{"formula": "ordered TaSnSe1.5S2.5", "case": "free-standing 2D crystal", "xc": "PBE", "E_vac − EF [eV]": 5.30}
{"formula": "(110)-oriented Ni3Fe2Ru surface", "sg": "P4/mmm, No. 123", "case": "3.5-Å-thick slab", "xc": "PBEsol", "E_vac − EF [eV]": 4.82}
{"formula": "layered LiCoO2", "sg": "R-3m", "case": "(11-20) surface, 4.3 Å film", "xc": "PBE", "E_vac − EF [eV]": 4.41, "measured": "LiCoO2 (R-3m): work function 4.36 eV (p-type)"}
{"formula": "PbSiAs2", "sg": "R3m", "case": "sheet, 3 layers", "xc": "r²SCAN+D3(BJ)", "remark": "doubtful", "E_vac − EF [eV]": 3.62}